crystal; space group; system; functional; remark; result
gaseous Zr(OH)⁻; -; triplet, anion of: hydroxozirconium; ωB97X-D3(BJ); -; zirconium–oxygen distance 1.991 Å
the gas-phase dissociative ionization e⁻ + CF3CHFCF3 → CF3CHCF3⁺ (rearranged) + F + 2 e⁻; -; parent molecule: 1,1,1,2,3,3,3-heptafluoropropane; ωB97M-V//ωB97X-D3(BJ); -; thermodynamic threshold energy at 0 K 13.93 eV
a-InGaZnO4 model prepared by cooling at 270 K/ps; -; "O atom (neighbours Ga at 1.89 Å (which has 4 O), Zn at 1.95 Å (3 O), Zn at 2.08 Å (4 O), In at 2.20 Å (6 O); 2.5 Å from the defect) at interstitial H (charge 0; as H on metal; nearest metals Zn at 1.7 Å, Zn at 1.9 Å, In at 2.7 Å, Ga at 2.9 Å and Ga at 3.1 Å)"; HSE06 on r²SCAN geometries; "a learned potential made the glass; the structure isn't a minimum in HSE06; this form is never the stable one in HSE06"; "s-channel spin population in the atom's projector augmented-wave sphere 0.002 electrons; l = 1 projected spin population in the atom's PAW augmentation sphere 0.062 electrons"
the reaction Ru(PhEt)(chd)* → Ru(cyclo[C(CHCH3)CHCHCHCHCH])(chd)* + H* on Ru(0001) precovered with 1.3 PhEt per nm²; -; 1.59 nm² cell, PhEt: ethylbenzene, chd: 1,3-cyclohexadiene; rev-vdW-DF2; this method missed its lab check on clean surfaces' barriers; "activation energy (E_a) relative to the adsorbed reactant state 0.36 eV; change in transition-state energy from the clean surface, with both energies relative to the gas 0.76 eV"
bond-scission step acac(ad) → CH3C(O)CHC(CH2)O(ad) + H(ad) on the Rh(211) facet; -; acac: acetylacetonate; rev-vdW-DF2; this method missed its lab check; activation energy (E_a) relative to the adsorbed reactant state 0.56 eV
h-boron nitride; -; cerium replacing boron; DD-RSH-CAM; not checked against measurements; emission linewidth at 300 K for electron capture by the +1 charge state 0.68 eV
gadolinium-doped Hf0.5Zr0.5O2 in the polar Pca2_1 phase, Gd on 6.25% of cation sites with compensating V_O on 1.56% of O sites; -; (111) film, ε_xx = ε_yy = -1%, single SQS cell (Hf15Zr15Gd2O63); r²SCAN+rVV10; -; "average Z*_Born(Gd) 4.04 e; average Z*_Born(Hf) 5.22 e; average Z*_Born(Zr) 5.30 e; average Z*_Born(O) -2.63 e"
4H-silicon carbide; P6_3mc; phosphorus replacing silicon neighboring fluorine replacing carbon, 4H polytype, charge 0, on the Si site with 4 C at 1.89 to 1.90 Å and the C site with 4 Si at 1.89 Å; r2SCAN; -; "net atomic charge from Bader analysis for one C atom 2.9 Å from the center of the defect -2.64 e; average net Bader charge of 2 carbon atoms at a distance of 3.0 Å from the defect centre -2.75 e; net atomic charge from Bader analysis for one C atom 3.2 Å from the center of the defect -2.64 e; net atomic charge from Bader analysis for one Si atom 3.5 Å from the center of the defect 2.72 e; net atomic charge from Bader analysis for one C atom 3.7 Å from the center of the defect -2.75 e; net atomic charge from Bader analysis for one C atom 3.8 Å from the center of the defect -2.73 e"
reaction IrH(CO)3* + H* → Ir(CO)3* + H2* on the Ir(111) surface; -; -; r²SCAN+rVV10//rev-vdW-DF2; this method puts whole depositions too far uphill; ΔE_r (each adsorbed species calculated separately) 1.04 eV
Ca/V co-substituted wurtzite AlN with cation-site fractions of 8.33% Ca and 4.17% V; -; stress-free, single Al42Ca4V2N48 special quasirandom structure, collective polarization reversal through the hexagonal-BN-like intermediate; r²SCAN+rVV10; -; "mean displacement of the anion sublattice relative to the cation sublattice 1.156 Å; Z* of an anion averaged over its travel -2.98 e"
diamond cubic Si; Fd-3m; Ag on Si's site, in its lowest form at each charge; DD-r²SCAN; -; "lowest principal value of the elastic dipole tensor for q = -2, E_F = E_VBM (positive = expansive) -2.0 eV; intermediate principal double-force moment of the defect (elastic dipole, positive = expansive), charge -2, Fermi level at the top of the valence band 4.8 eV; largest elastic dipole eigenvalue at charge -2, Fermi energy at the valence-band maximum (positive if the lattice expands) 4.8 eV"
ferromagnetic Co(0001) with one Co atom at a depth of 4.0 Å replaced by I; -; -; BEEF-vdW on rescaled rev-vdW-DF2 geometries; the same calculation in rev-vdW-DF2 missed its lab check on pure metals; E_sub (I from HI(g) − ½ H2(g), Co to FM bulk Co) 3.00 eV
dissociation of adsorbed CH3C(CH2)NCHC into adsorbed CH2C(CH2)NCHC and an adsorbed H atom on Ni-terminated δ-Ni2Si(100) (axes b < a < c); -; -; rev-vdW-DF2; "this method missed its lab check; the surface itself rearranges"; activation energy (E_a) relative to the adsorbed reactant state 0.87 eV
the gas-phase silylation Ru(dmpd)2 + SiH4 → Ru(SiH3)(dmpd) + Hdmpd; -; Hdmpd: 2,4-dimethyl-1,3-pentadiene, dmpd: 2,4-dimethylpentadienyl; ωB97X-D3(BJ); -; "entropy of activation at 298 K with respect to the free reactants (singlet channel, 1 bar standard state) -151.3 J/(mol K); zero-point energy correction to the activation enthalpy from separated reactants (singlet pathway) 5.2 kJ/mol"
MoO2Cl2 on pristine rutile-type SnO2(110); -; coverage 0.78 × 10¹⁴ cm⁻², molecular state; rev-vdW-DF2//r²SCAN+rVV10; "not checked against measurements; partly dissociated, with a bond stretched by over 18%; depends on the slab's thickness; at best metastable, as a reacted form is lower in r2SCAN+rVV10; a bond of the surface opens"; E_ad (negative values indicate attraction to the surface) -1.62 eV
neutral Si atom interacting with a neutral Ge atom in vacuum; -; best candidate found for the electronic ground state; scalar-relativistic r²SCAN; -; "energy spacing of the two most stable electronic configurations identified at an interatomic distance of 0.25 Å 0.09 eV; energy spacing of the two most stable electronic configurations identified at an interatomic distance of 0.3 Å 0.18 eV; energy spacing of the two most stable electronic configurations identified at an interatomic distance of 0.35 Å 0.18 eV; energy spacing of the two most stable electronic configurations identified at an interatomic distance of 0.4 Å 0.47 eV; energy spacing of the two most stable electronic configurations identified at an interatomic distance of 0.45 Å 0.99 eV; energy spacing of the two most stable electronic configurations identified at an interatomic distance of 1.6 Å 0.75 eV"
dissociation of adsorbed SiH3 into SiH2* and H* on Si-terminated Mo3Si(110); -; -; optB88-vdW//rev-vdW-DF2; the same calculation in rev-vdW-DF2 missed its lab check; activation energy (E_a) relative to the adsorbed reactant state 0.10 eV
gas-phase reaction BBr3 → BBr2 + Br; -; -; a collision-limit estimate on r²SCAN-D4//PBE0-D3(BJ); not checked against measurements; "upper-bound log10 k(p→∞) at 200 °C, with k in s⁻¹ -26.7; upper-bound log10 k(p→∞) at 300 °C, with k in s⁻¹ -19.0; upper-bound log10 k(p→∞) at 400 °C, with k in s⁻¹ -13.7"
bare (0001)-oriented α-Al2O3 substrate; -; ordered monolayer of the carboxylic acid C12H24O3 (R-COOH → RCOO* + H*, R = 11-hydroxyundecyl, H* on a surface anion), 2.56 molecules/nm², 1 per cell; optB88-vdW on rev-vdW-DF2 geometries; "this kind of calculation missed its lab check; such changes were mostly too negative"; coating-induced vacuum level shift without band bending -1.85 eV
a-InGaZnO (In:Ga:Zn = 1:3:6); -; O atom (bonded to 2 Ga and 2 Zn at 1.88 to 2.10 Å), undefected host, quenched structure no. 2; r2SCAN; "such values missed their lab check; a learned potential made the glass"; "¹⁷O quadrupole coupling C_Q (eQV_zz/h) 2.87 MHz; quadrupolar asymmetry parameter η_Q 0.69"
amorphous In-Ga-Zn oxide (In:Ga:Zn = 1:3:2); -; "O atom (neighbours Ga at 1.86 Å (which has 3 O), Ga at 1.91 Å (4 O), In at 2.11 Å (5 O); 2.32 Å from the defect) at an O vacancy (charge +1; the missing O was bonded to 1 In, 1 Ga and 1 Zn; nearest metals Ga at 1.7 Å, Zn at 2.0 Å, In at 2.5 Å, Ga at 3.1 Å and In at 3.5 Å)"; HSE06 on r²SCAN geometries; "not checked against measurements; a learned potential made the glass; this form is never the stable one in HSE06"; "isotropic ¹⁷O hyperfine constant a_iso -68.2 MHz; oxygen-17 principal hyperfine parameter A of smallest magnitude -58.7 MHz; ¹⁷O hyperfine principal value (intermediate in magnitude) -59.3 MHz; largest-magnitude principal component of the oxygen-17 hyperfine interaction -86.7 MHz"
the gas-phase protolysis NbF5 + (CH3)2NNH2 → Nb(CH3N(CH3)NH)F4 + HF; -; -; transition-state theory with Eckart tunneling on ωB97M-V//ωB97X-D3(BJ); "this method missed its lab check on rates; the pair may be trapped as a complex"; "log10 rate constant (cm3 molecule-1 s-1, 100 °C, high-P limit) -15.6; log10 rate constant (cm3 molecule-1 s-1, 200 °C, high-P limit) -15.5; log10 rate constant (cm3 molecule-1 s-1, 300 °C, high-P limit) -15.4; log10 rate constant (cm3 molecule-1 s-1, 400 °C, high-P limit) -15.3"
fluorosilicate glass (SiOF) with 7% F (modelled as Si36F8O68); -; one triplet O2 molecule, at one cell's lowest site, centred 3.15 Å from the nearest atom of the undisturbed glass, closest contact O to O 3.05 Å; rev-vdW-DF2 on r²SCAN+rVV10 geometries; "not checked against measurements; the glass is a bond-switching model; the search can miss sites where the gas takes an electron or reacts"; ΔE_sol (free gas → dissolved state, negative if exothermic) -0.24 eV
polar orthorhombic (Pca21) ZrO2 with N on 6.25% of the anion sites and compensating vacancies on 3.12% of the O sites; -; stress-free, Zr32O58N4 cell; r²SCAN+rVV10; "not checked against measurements; the polar phase is strongly distorted; a more distorted form of the stress-free polar phase is lower"; "a-axis lattice parameter 5.221 Å; cell length b 5.086 Å; c-axis lattice constant 5.110 Å"
the gas-phase dissociative ionization e⁻ + Zr(NMe2)2 → Zr(NMe2)⁺ (rearranged) + NMe2 + 2 e⁻; -; -; PBE0-D3(BJ)//ωB97X-D3(BJ); "not checked against measurements; a ground state's spin is unsure"; thermodynamic threshold energy at 0 K 9.36 eV
wurtzite GaN with 16.7% B on the cation sublattice; -; stress-free, Ga40B8N48 SQS supercell, one configuration; LDA; the same calculation in r2SCAN+rVV10 missed its lab check; "ε_∞ perpendicular to c 5.60; out-of-plane optical dielectric constant (parallel to c) 5.82"
amorphous indium zinc oxide with an atomic In:Zn ratio of 1:2; -; "O atom (bonded to 1 In and 3 Zn; 3.26 Å from the defect) at an O vacancy holding two H (charge 0; as two H on metals; the missing O was bonded to 2 In and 2 Zn; nearest metals Zn at 1.9 Å, In at 2.1 Å, In at 2.2 Å, Zn at 3.0 Å and Zn at 3.3 Å)"; LAK on r²SCAN geometries; "such values missed their lab check; a learned potential made the glass"; ¹⁷O quadrupole coupling C_Q (eQV_zz/h) 1.76 MHz
gaseous Cu(acac)(N2); -; name: (acetylacetonato)(dinitrogen)copper; ωB97X-D3(BJ); -; "Hirshfeld charge on Cu 0.42 e; net charge on the acac moiety from Hirshfeld population analysis -0.43 e; Hirshfeld charge on the dinitrogen ligand 0.02 e"
the aqueous oxidation of the Si-Si bond of Si(OH)3-SiH3 (a cluster model of silicon) by HO2⁻; -; 3 further explicit waters, etchant at 1 mol/L, multistep oxidation; DLPNO-CCSD(T)/CBS//B3LYP-D4 plus ωB97M-V/SMD solvation; this method missed its lab check; "ΔG_RC relative to isolated reactants (T = 25 °C) -9.4 kJ/mol; Gibbs energy of activation Δ‡G for TS1 measured from the isolated reactants (formation of the Si-O bond, 25 °C) 18.4 kJ/mol; ΔG_IM relative to the sum of the isolated reactants (adduct intermediate, T = 25 °C) 0.8 kJ/mol; Gibbs free energy of TS2 (Si–O formation, Si–Si and O–O cleavage, H transfer) relative to the separated reactants at 25 °C 13.3 kJ/mol; Gibbs free energy of the product complex relative to the separated reactants at 25 °C -569.0 kJ/mol"
reaction cyclo[CCCHCHCH]* → CHCHCHCC* on Ni/Si-terminated NiSi(111) precovered with 13.0 Si per nm²; -; 1.16 nm² of surface per periodic cell; RPBE//rev-vdW-DF2; the surface itself rearranges; "activation energy (E_a) relative to the adsorbed reactant state 2.21 eV; reverse activation barrier from the adsorbed product 1.03 eV; change in transition-state energy from the clean surface, with both energies relative to the gas 0.18 eV"
Cl on O's site in free-standing monolayer BiOCl; -; -; r²SCAN+rVV10; "the same atoms are lower as another defect; not checked against measurements"; formation energy when neutral (from Cl2 gas and O2 gas) 3.76 eV
non-crystalline Ru50Ti50; -; spin polarization not included; PBEsol on rescaled r²SCAN cells; "not checked against measurements; a learned potential made the glass"; volumetric mass density 8.33 g/cm³